Calculated properties

| Compound | Space group | Theory | Result |
|---|---|---|---|
| tetragonal MgIn2Te4 (magnesium indium telluride) | I-4 | G0W0 from r²SCAN (with r²SCAN's spin-orbit coupling added) | smallest direct bandgap in single-shot GW (G₀W₀) with spin–orbit effects 2.10 eV; calculated energy difference between the lowest direct and fundamental quasiparticle gaps (G₀W₀ including spin–orbit coupling) 0.00 eV |
| tetragonal Ga3HfNi12(001) surface | P4/mmm | r2SCAN | surface energy σ 2.23 J m-2 |
| triclinic Cu3Nb2O8 | P-1 | r2SCAN | mean atomic volume 11.5 Å3/atom |
| orthorhombic BGaIr2 | Cmcm | r2SCAN | ρ 15.59 g/cm3; E_compound − E_competing phases 37 meV per atom; cohesive energy of the solid 6.15 eV per atom; Fermi-level density of states 0.27 per eV per atom |